DFT results

| crystal | space group | system | method | remark | result | experiment |
|---|---|---|---|---|---|---|
| Cl4 La4 S1 Se3 | No. 6 | -1.2% equibiaxial strain in (001) | M08-HX | - | theoretical band gap 4.40 eV | - |
| barium metaplumbate (BaPbO3) | No. 160 | - | GGA-PBEsol | doubtful; without LO-TO splitting | top optical phonon 568 cm⁻¹ | - |
| CuSiO3 | Pmma | +0.5% biaxial strain in the (001) plane | SevenNet-0+D3(BJ) (machine-learned potential) | not the ground state; without LO-TO splitting | top optical phonon 905 cm⁻¹ | - |
| Ba2 H1 N2 | No. 15 | - | HSE | - | bulk modulus 32 GPa | - |
| Bi1 O1 Sr3 | No. 221 | - | LDA | - | energy of formation -1.69 eV per atom | - |
| Ca1 Ga1 N1 | No. 129 | - | PET-OMAD-S (machine-learned potential) | - | energy of formation -0.81 eV per atom | - |
| Cl4 Cu2 Mg1 | No. 111 | - | r²SCAN | - | energy of formation -1.20 eV per atom | - |
| Mg5 S2 Te4 Zn1 | No. 156 | -1.2% equibiaxial strain in (0001) | r²SCAN | - | lowest optical phonon at the zone centre (negative if imaginary) 23.87 cm⁻¹ | - |
| Cd3 Hg1 S3 Se1 | No. 160 | in the unit cell of HgZn3S3Se | HSE | without LO-TO splitting | top optical phonon 368 cm⁻¹ | - |
| Na1 O2 Sc1 | No. 122 | - | r²SCAN | - | static permittivity 6.6 | - |
| Rb2Sc2F4Br3Cl | I4mm | -1.5% biaxial strain in the (001) plane | GGA-PBEsol | - | static permittivity 7.7 | - |
| Lu2InSe | R-3m | - | HSE | doubtful: it includes the strain energy of another functional's geometry | energy of formation -1.12 eV per atom | - |
| La1 Li2 Lu1 Te4 | No. 10 | - | r2SCAN+D3(BJ) | doubtful | mean electron mass 0.43 electron masses | - |
| K2InH5 | P4/mmm | - | GW (G₀W₀@HSE06) | - | theoretical band gap 3.55 eV | - |
| Al4 As4 B1 Sb1 | No. 119 | - | HSE | - | theoretical band gap 1.03 eV | - |
| In1 Pr1 Se2 | No. 38 | - | PET-OMat-S (machine-learned potential) | - | lowest optical phonon at the zone centre (negative if imaginary) 23.15 cm⁻¹ | - |
| Bi1 I3 Mn3 | No. 6 | - | GGA-PBEsol | not the ground state | density 5.169 g/cm³; mean distance to the nearest neighbour 2.706 Å; lattice constant a 7.389 Å; lattice constant b 4.121 Å; lattice constant c 7.961 Å; β of the conventional cell 90.84 ° | - |
| KO4Cl | I-42m | - | r²SCAN | - | lattice constant a 5.400 Å; lattice constant c 6.907 Å; density 2.284 g/cm³; mean distance to the nearest neighbour 1.668 Å | KO4Cl (rhombic, Pnma): density = 2.52 g/cm³ (283 K) |
| C2 Nb1 W1 | No. 157 | - | PET-OMat-S (machine-learned potential) | - | volume 11.8 Å³ per atom | - |
| Ag1 B1 Pt2 | No. 164 | - | HSE | - | theoretical band gap 0.00 eV | - |
| Lu4Ir2AgAuC2 | I4/mmm | - | GGA-PBEsol | - | density of states within about 0.2 eV of the Fermi level 0.274 states/eV per atom | - |
| Cd1 Hg1 Mg2 Se4 | No. 6 | - | MN15-L | - | hole mass (harmonic mean over directions) 0.571 m_e | - |
| La3YCo4 | Imm2 | - | GGA-PBEsol | - | net moment 0.25 μB per atom | - |
| Mn3 Nb2 Ta1 | No. 123 | - | HSEsol | without LO-TO splitting | top optical phonon 337 cm⁻¹ | - |
| alpha-tungsten diphosphide | - | applied [100]–[010] shear of +3.6% | r²SCAN | - | density of states within about 0.2 eV of the Fermi level 0.267 states/eV per atom; Drude plasma energy (mean over directions) 2.846 eV; resistivity times mean free path, ρλ (mean over directions) 28.15 10⁻¹⁶ Ω m²; energy relative to the unstrained cell 7.245 meV/atom; shear stress 4.396 GPa | - |
| TaPt8 | I4/mmm | -1.6% uniaxial strain along [100] | PET-OMat-S (machine-learned potential) | without LO-TO splitting | top optical phonon 176 cm⁻¹ | - |
| NiS6F2 | C2/m | - | optB88-vdW | - | mean electron mass 1.22 electron masses | - |
| Ge1 Se2 Zn1 | No. 156 | - | vdW-DF3-opt1 | - | mean electron mass 0.24 electron masses | - |
| Pd1 Ta1 | No. 129 | -3% equibiaxial strain in (001) | r²SCAN | doubtful | mean Fermi velocity 4.815 10⁵ m/s | - |
| C1 Cu1 Nb2 S2 | No. 156 | under biaxial strain of -1.5% in the (11-20) plane, other dimensions fixed | LDA | - | density of states within about 0.2 eV of the Fermi level 0.271 states/eV per atom | - |
| Be2 Br6 Cs1 K1 | No. 8 | +1.5% equibiaxial strain in (100) | r²SCAN | - | energy relative to the unstrained cell 1.574 meV/atom; mean in-plane stress, positive in tension 0.493 GPa | - |
| Co1 Rh1 W2 | No. 25 | - | PET-OMat-S (machine-learned potential) | - | lowest optical phonon at the zone centre (negative if imaginary) 73.33 cm⁻¹ | - |